Within r2SCAN, In3Rh2RuMg3 (P-62m) is found to have a width of hyperbolic range of 0.00 eV and a mean interband ε2 from 800 to 2500 nm of 40.
Within r2SCAN, GaZnCu (Pnma) is found to have a width of hyperbolic range of 0.00 eV and a mean interband ε2 from 800 to 2500 nm of 36.
BaPd3Sn2 (P6mm) was studied in r2SCAN, where its width of hyperbolic range equals 0.00 eV and its mean interband ε2 from 800 to 2500 nm equals 32.
Within r2SCAN, In3AuPt2La3 (P-62m) is found to have a width of hyperbolic range of 0.00 eV and a mean interband ε2 from 800 to 2500 nm of 28.
Within r2SCAN, Au2Nb3Ta4 (C2/m) is found to have a width of hyperbolic range of 0.00 eV and a mean interband ε2 from 800 to 2500 nm of 63.
Within r2SCAN, La2PtIn3 (P63/mmc) is found to have a width of hyperbolic range of 0.00 eV and a mean interband ε2 from 800 to 2500 nm of 38.
Zn3Mg9Ba (C2/m) was studied in r2SCAN, where its width of hyperbolic range equals 0.00 eV and its mean interband ε2 from 800 to 2500 nm equals 67.
In6Mg5Y (Immm) was studied in r2SCAN, where its width of hyperbolic range equals 0.00 eV and its mean interband ε2 from 800 to 2500 nm equals 57.
Within r2SCAN, Nb3Si2 (P4/mbm) is found to have a width of hyperbolic range of 0.00 eV and a mean interband ε2 from 800 to 2500 nm of 39.
YNiZn3 (P21/m) was studied in r2SCAN, where its width of hyperbolic range equals 0.00 eV and its mean interband ε2 from 800 to 2500 nm equals 48.
Y8AsTe4Se3 (R-3m) was studied in r2SCAN+rVV10, where its width of hyperbolic range equals 0.62 eV and its mean interband ε2 from 800 to 2500 nm equals 21.
Ni4Y3 (Cmcm) was studied in r2SCAN, where its width of hyperbolic range equals 0.00 eV and its mean interband ε2 from 800 to 2500 nm equals 44.
Within r2SCAN, Ga2Pd4FeMn (P4/mmm) is found to have a width of hyperbolic range of 0.00 eV and a mean interband ε2 from 800 to 2500 nm of 21.
Within r2SCAN, GaNiSc4 (P21/m) is found to have a width of hyperbolic range of 0.00 eV and a mean interband ε2 from 800 to 2500 nm of 35.
Within r2SCAN, NbRuGa (P63/mmc) is found to have a width of hyperbolic range of 0.00 eV and a mean interband ε2 from 800 to 2500 nm of 42.
Within r2SCAN, La2RhPd4Sb3 (P-4m2) is found to have a width of hyperbolic range of 0.00 eV and a mean interband ε2 from 800 to 2500 nm of 31.
Al9Ni3Mg (C2/m) was studied in r2SCAN, where its width of hyperbolic range equals 0.00 eV and its mean interband ε2 from 800 to 2500 nm equals 68.
Within r2SCAN, Mg14ZnSn (P-6m2) is found to have a width of hyperbolic range of 0.00 eV and a mean interband ε2 from 800 to 2500 nm of 82.
Rh3Mg2Sb2 (R3m) was studied in r2SCAN, where its width of hyperbolic range equals 0.00 eV and its mean interband ε2 from 800 to 2500 nm equals 29.
Within r2SCAN, BaRh2Sn2 (P4/nmm) is found to have a width of hyperbolic range of 0.00 eV and a mean interband ε2 from 800 to 2500 nm of 40.
Within r2SCAN, AgZn5 (Amm2) is found to have a width of hyperbolic range of 0.00 eV and a mean interband ε2 from 800 to 2500 nm of 34.
Within r2SCAN+rVV10, BaTe3 (Pmma) is found to have a width of hyperbolic range of 0.97 eV and a mean interband ε2 from 800 to 2500 nm of 22.
AlNi2Nd2 (Immm) was studied in r2SCAN, where its width of hyperbolic range equals 0.00 eV and its mean interband ε2 from 800 to 2500 nm equals 42.
Within r2SCAN, Sc6Ni2Ga (Immm) is found to have a width of hyperbolic range of 0.00 eV and a mean interband ε2 from 800 to 2500 nm of 39.